Calculations on the (100) surface of NbWCr2N2 [P4/nmm] (4.5 Å film) with GGA-PBE (remark: doubtful) yield an average nearest-neighbor distance of 1.937 Å, a geometric slab thickness excluding atomic radii of 3.179 Å and a minimum distance between any two atoms of 1.841 Å.
With GGA-PBEsol, we obtain for the (11-20) facet of ordered Zr0.5Ti0.5N [P-6m2] (6.1 Å film) an average nearest-neighbor distance of 2.035 Å, a geometric slab thickness excluding atomic radii of 4.691 Å and a minimum distance between any two atoms of 1.962 Å.
With GGA-PBEsol, we obtain for the (110) facet of CoCuAl2 [P4/mmm] (8.1 Å film) an average nearest-neighbor distance of 2.438 Å, a geometric slab thickness excluding atomic radii of 6.232 Å and a minimum distance between any two atoms of 2.354 Å.
Calculations on the (010) facet of TiMo [Cmmm] (4.7 Å film) with GGA-PBE yield an average nearest-neighbor distance of 2.639 Å, a geometric slab thickness excluding atomic radii of 2.237 Å and a minimum distance between any two atoms of 2.602 Å.
With GGA-PBEsol, we obtain for the (10-10) facet of MoN [P6_3/mmc] (12.3 Å film) an average nearest-neighbor distance of 2.116 Å, a geometric slab thickness excluding atomic radii of 11.20 Å and a minimum distance between any two atoms of 2.082 Å.
With GGA-PBEsol, we obtain for the (0001) facet of dhcp Al [P6_3/mmc] (16.4 Å film) an average nearest-neighbor distance of 2.834 Å, a geometric slab thickness excluding atomic radii of 14.15 Å and a minimum distance between any two atoms of 2.834 Å.
With GGA-PBEsol, we obtain for a thin film exposing the (110) face of Ni2ZnGa (about 8 Å thick, with In for the outermost Ga) an average nearest-neighbor distance of 2.437 Å, an out-of-plane distance between the outermost atoms of 7.122 Å and a distance from a substituted site to the nearest host atom in the film of 2.586 Å.
With r2SCAN+D3(BJ), we obtain for a 2D sheet of TaSnS4 [P2/m] (1 layer) an average nearest-neighbor distance of 2.488 Å, an out-of-plane distance between the outermost atoms of 2.860 Å, a unit cell dimension a of 3.525 Å and a lattice parameter b of 6.461 Å.